We ran HSE06 hybrid DFT on a neutral Se vacancy (next to 2 Cr and 1 V) in V2Cr2GaSe8 (Imm2) (26-atom cell, from the pure elements) (remark: doubtful: it includes the strain energy of another functional's geometry) and found that its defect formation enthalpy ΔH_f is 1.13 eV.